We ran RPBE ΔSCF on r2SCAN+rVV10 geometries on a surface Ir atom (bonded to 9 Ir, and to N of the adsorbate; 1.1 Å below the adsorbate-free surface's top heavy atom) beside reacted SiMe3(NMe2) (split into C4H12NSi (on Ir and O) and CH3 (on O)) on O-covered Ir(111) (0.25 ML, fcc sites, 2×2) (adsorbed at a surface density of 0.98 × 10¹⁴ per cm²) (remark: its lab check passed, but had no case like this; other products may be lower) and found that its Ir 4f7/2 core-level binding energy (CLBE, Fermi-level reference, aligned to one measured peak) is 60.39 eV and its Ir 4f7/2 binding energy shift relative to the substrate peak is -0.42 eV.